Calculated properties

shorted TiC/BaTiO₃/TiC ferroelectric capacitor (tetragonal P4mm film, all layers (001)-oriented), 16 cation planes thick, ending in TiO2 below and BaO above, rock-salt TiC strained to fit the film, abrupt single-domain model, polarized away from the top interface, planes counted from the interface that the polarization points away from | r2SCAN+rVV10 (remark: not checked against measurements; the electrode is strained by up to 8.2%) | Fermi-level density of states of cation layer 13: 0.0019 per eV per cation | Fermi-level density of states of cation layer 14: 0.14 per eV per cation | Fermi-level density of states of cation layer 15: 0.0020 per eV per cation | Fermi-level density of states of cation layer 16: 0.14 per eV per cation
shorted PbTiO₃ FeCAP (P4mm phase, (001) orientation) with SrO-terminated SrRuO₃(001) on both sides, 17-cation-layer film, TiO₂ termination, biaxial epitaxial strain of -1%, SrRuO₃ (cubic perovskite) strained to the film lattice, abrupt monodomain model, polarization pointing from the first layer to the last | r2SCAN+rVV10 (remark: not checked against measurements) | Fermi-level density of states of cation layer 13: 0.00011 per eV per cation | Fermi-level density of states of cation layer 14: 0.00021 per eV per cation | Fermi-level density of states of cation layer 15: 0.026 per eV per cation | Fermi-level density of states of cation layer 16: 0.0019 per eV per cation | Fermi-level density of states of cation layer 17: 0.077 per eV per cation